1. a-InGaZnO4 (cooling rate 270 K/ps), Ga atom (bonded to 5 O; 2.47 Å from the defect) at interstitial H (charge -1; as a hydroxyl; nearest metals Ga at 2.5 Å, Ga at 2.6 Å, Zn at 2.6 Å, Ga at 2.8 Å and Zn at 2.9 Å): r²SCAN (remark: not checked against measurements; a learned potential made the glass; it may ionize in a larger cell; metals trap two of the electrons, and in HSE06 such forms are almost never as stable as charge +1; without the cell's charged background, about 0.2 eV higher per unit of positive charge; with the core hole its sign may differ) initial-state Ga 1s core-level shift (CLS) from the mean Ga binding energy in the defect-free film 0.25 eV, Ga 1s binding energy shift in the initial-state approximation, relative to the same atom without the defect 0.33 eV